Calculated properties

HSE06 on r2SCAN geometries gives an O atom (neighbours Zn at 1.90 Å (which has 5 O), Zn at 2.00 Å (4 O), In at 2.13 Å (5 O); 2.42 Å from the defect) at an O vacancy holding one H (charge -1; as H on metal; the missing O was bonded to 2 Ga and 1 Zn; nearest metals Zn at 1.4 Å, Ga at 1.4 Å, Ga at 2.0 Å, Zn at 3.4 Å and Zn at 3.7 Å) in InGaZnO4 (amorphous, quench rate = 3 K/ps) (remark: such values missed their lab check; a learned potential made the glass; it may ionize in a larger cell; metals trap two of the electrons, and in HSE06 such forms are almost never as stable as charge +1) a C_Q(¹⁷O) of -2.55 MHz and an asymmetry parameter of the nuclear quadrupole interaction of 0.24.